Compound  Symmetry  Theory  Result
LaSn3SiP3S12  P1  DFT (r2SCAN)  density 3.49 g/cm³; energy above competing phases 15 meV/atom; cohesive energy 3.93 eV/atom
Hf3CoRh2Bi3  Pnma  DFT (r2SCAN)  density 12.85 g/cm³; energy above competing phases 291 meV/atom; cohesive energy 4.92 eV/atom; states at Fermi level 0.34 per eV per atom
OsBeSi  Fdd2  DFT (r2SCAN)  density 11.10 g/cm³; cohesive energy 6.04 eV/atom
Ag2TaNbS4  P-6m2  hybrid DFT (HSE06)  density 6.78 g/cm³; energy above competing phases 2 meV/atom
Na3Zr4Se7  C2/m  DFT (r2SCAN)  density 5.34 g/cm³; energy above competing phases 77 meV/atom; cohesive energy 4.59 eV/atom; states at Fermi level 0.38 per eV per atom
Sc2HfTiN4  R-3m  DFT (PBEsol)  density 7.23 g/cm³; energy above competing phases 25 meV/atom; states at Fermi level 0.27 per eV per atom
SnW2O8  C2/c  r2SCAN+U  density 7.34 g/cm³; energy above competing phases 45 meV/atom
Ba2LaLuAl2O8  P21  DFT (r2SCAN)  density 6.43 g/cm³; energy above competing phases 65 meV/atom; cohesive energy 6.39 eV/atom